First-principles data

formula, system, theory, remark, harmonic wavenumber (intensity-weighted mean) [cm-1]
α-cristobalite SiO2(101) with 2.4 OSiMe3 and 2.4 OH per nm², "band of the symmetric C-H stretch of CH3 bonded to Si (5 modes per cell) at the reacting site after the step O-H* + SiMe3(NMe2) → O-SiMe3* + HNMe2, 1.6 nm² cell", PBEsol, such values missed their lab check in r2SCAN+rVV10; one of several forms of this termination; the product may have lower forms, 2952